Crystal	Case	Method	Remark	Base-10 log of the elementary-step rate constant, in s⁻¹, from the adsorbed initial state at 300 °C	Base-10 log of the elementary-step rate constant, in s⁻¹, from the adsorbed initial state at 400 °C
α-cristobalite SiO$_2$(101) slab with 4.9 single Si–OH groups per square nanometer of surface	reaction O-InEt2* + H2O → O-InEt(OH)* + C2H6 (co-reactant's ligand exchange; following O-H* + InEt3 → O-InEt2* + C2H6; the grafted In is bonded to one O and one OH of the surface), slab area 1.63 nm² per cell	transition-state theory on HSE06-D3(BJ)//r2SCAN+rVV10 with a ωB97M-V cluster correction	r2SCAN+rVV10 missed its lab check on barriers	1.8	3.3